First-principles data

* Mn<sub>2</sub>Co<sub>3</sub>NiAu<sub>2</sub>N [Fmm2, orthorhombic], (001) in-plane biaxial strain of -0.75%: HSEsol net magnetization 1.59 μB per atom
* barium silver indium germanide Ba<sub>2</sub>Ag<sub>4</sub>InGe<sub>3</sub> [P-4m2, tetragonal]: r²SCAN electronic DOS in a window of about ±0.2 eV centered on the Fermi energy 0.457 states/eV per atom, G<sub>VRH</sub> 26.47 GPa, isotropic Young's modulus in the Voigt–Reuss–Hill (VRH) scheme 69.20 GPa, C<sub>11</sub> 98.71 GPa, C<sub>12</sub> 26.39 GPa, C<sub>13</sub> 50.53 GPa
* indium aluminum gallium arsenide In<sub>6</sub>AlGaAs<sub>8</sub> [Amm2, orthorhombic]: MACE-MPA-0 (machine-learned potential) G<sub>VRH</sub> 23.47 GPa, isotropic Young's modulus in the Voigt–Reuss–Hill (VRH) scheme 61.82 GPa, polycrystalline Poisson's ratio ν (Hill average) 0.317, Vickers hardness predicted by an empirical model 3.544 GPa, longitudinal wave speed c<sub>L</sub> in a polycrystal 4.137 km s⁻¹, polycrystalline shear wave velocity 2.141 km s⁻¹
* strontium gold selenide SrAuSe<sub>2</sub> [C2/m, monoclinic]: r²SCAN (remark: doubtful: the cells may differ in a second way, such as a distortion that only some of them made, so their differences needn't come from the stated change) average distance from the Se site to its first coordination shell 2.465 Å